DFT results

We ran r2SCAN on Y2MgPd2 (Immm) and found that its 4d orbital population per Y atom (occupied states) is 2.1, its centre of gravity of the occupied Y 4d states with respect to the Fermi energy is -2.12 eV, its 4d orbital population per Pd atom (occupied states) is 9.3 and its centre of gravity of the occupied Pd 4d states with respect to the Fermi energy is -3.57 eV.

We ran r2SCAN on Y3Rh2Ir (P4/mmm) and found that its bulk resistivity times mean free path along the axis where the product is largest is 23.9 ×10⁻¹⁶ Ω m² and its charge-current spin polarization Pj is -2 %.

When BiAl(PO4)2 (C2/m) is calculated with r2SCAN, the nearest-neighbour bond length d(P–O) is 1.50 Å, the nearest-neighbour bond length d(Al–O) is 1.81 Å and the nearest-neighbour bond length d(Bi–O) is 2.40 Å.

We ran r2SCAN shifted to the HSE06 gap + spin-orbit coupling on Cs2BaPbSb2 (Pmc2_1) and found that its long-wavelength index of refraction is 3.23, its high-frequency dielectric constant is 10.5, its n at 589 nm is 3.58, its long-wavelength Δn is 0.509, its birefringence at a wavelength of 589 nm is 0.476 and its direct optical absorption onset E_onset at 1 μm⁻¹ is 0.76 eV.

We ran r2SCAN+rVV10 on VTeSe4 (C2/m) and found that its heat of formation is -0.41 eV/atom.

We ran r2SCAN+rVV10 on Sc3Te3Se (I4_132) and found that its bulk modulus is 53 GPa.

We ran r2SCAN on ScCo6Zn6 (Immm) and found that its bulk modulus is 133 GPa.

We ran HSE06 on CsPbCrCl6 (P312) and found that its calculated energy band gap is 3.46 eV.